Computed values

compound; space group; case; method; remark; magnetization M [μB/atom]; measured
monoclinic ordered FeGe₀.₅Si₀.₅; P2₁; (1 0 0)-oriented surface, 13.7 Å film; DFT (PBE); -; 0.58; -
Fe2SeTe; P-6m2; (11-20) surface, 5.8 Å film; DFT (PBEsol); -; 0.82; -
cubic Eu₄ClF₇; P-43m; -; DFT (PBEsol); -; 2.33; -
monoclinic Ni₅Ag₂; C2/m; (1 0 0)-oriented surface, 10.2 Å film; DFT (PBE); -; 0.43; -
fcc Fe; Fm-3m; (001) surface, 3.5 Å film; DFT (PBE); not the ground state; 2.75; -
orthorhombic Fe₂PtNi; Pmmm; (1 1 0)-oriented surface, 4.2 Å film; DFT (PBEsol); -; 1.78; -
1T-CrTe₂; -; 2D sheet, 2 layers; DFT-LDA; -; 0.80; -
monoclinic HfVO₄; Pc; (0 1 0)-oriented surface, 9.9 Å film; DFT (PBE); -; 0.17; -
tetragonal ZrTiCoSi₂; I-4m2; (1 0 0)-oriented surface, 3.8 Å film; DFT (PBEsol); -; 0.00; -
orthorhombic CoPd; Pmmn; (1 0 0)-oriented surface, 9.2 Å film; r2SCAN meta-GGA; -; 1.17; -
orthorhombic MnFe₂; Fmmm; (0 0 1)-oriented surface, 5.9 Å film; DFT (PBE); -; 1.81; -
monoclinic TiVP₂Te₆; C2; 2D sheet, 1 layer; HSE06 hybrid DFT; -; 0.33; -
tetragonal LiMnAs; P4/nmm; (1 0 0)-oriented surface, 7.6 Å film; DFT (PBEsol); not the ground state; 0.77; -
Fe3Co; Cmmm; (010) surface, 7.9 Å film; DFT (PBEsol); -; 2.35; -
monoclinic FeCo₂Pt₃; C2/m; (0 1 0)-oriented surface, 3.8 Å film; DFT (PBE); -; 1.45; -
CoCuAl; -; (100)-oriented slab, about 7 Å thick, with Sn for the outermost Al; r2SCAN meta-GGA; -; 0.49; -
full-Heusler TiCo₂Sn; -; (1 1 0)-oriented surface, 6.4 Å film; r2SCAN meta-GGA; doubtful; 0.30; -
VSnS₄; -; 2D sheet; DFT (PBE); -; 0.13; -
Ru; -; (001)-oriented slab, about 10 Å thick, with Co for the outermost Ru; DFT (PBEsol); -; 0.60; -
GdNiSi; P4/nmm; (100) surface, 10.1 Å film; DFT (PBEsol); -; 2.42; -
TaVTe8; P422; -; DFT (PBEsol); -; 0.04; -
cubic NiAg; Pm-3m; (1 1 0)-oriented surface, 4.2 Å film; DFT (PBEsol); -; 0.24; -
trigonal LaNdO₃; P3m1; (11-20)-oriented surface, 3.8 Å film; DFT-LDA; -; 0.60; -
trigonal CoNiCu; P3m1; (11-20)-oriented surface, 6.2 Å film; DFT (PBEsol); -; 0.80; -
monoclinic RuCoNi; P2₁/m; (0 1 0)-oriented surface, 6.4 Å film; DFT (PBEsol); -; 0.65; -
CdCl2-type CoCl₂; -; 2D sheet, 2 layers; DFT-LDA; -; 1.00; -
β-NiMn; -; -; DFT (PBEsol); -; 2.15; -
β-Co; -; -; r2SCAN+rVV10; -; 1.81; saturation moment per atom = 1.7 μB (close-packed cubic)
Ni; -; (0001)-oriented slab, about 12 Å thick; DFT-LDA; -; 0.62; -
orthorhombic CoPd₂Ni; Pmm2; (1 1 0)-oriented surface, 4.3 Å film; RPBE; -; 0.81; -
trigonal NaCrS₂; P-3m1; (11-20)-oriented surface, 5.3 Å film; DFT-LDA; -; 0.46; -
trigonal Sr₃ZrTiRuO₉; P3m1; -; DFT (PBEsol); -; 0.13; -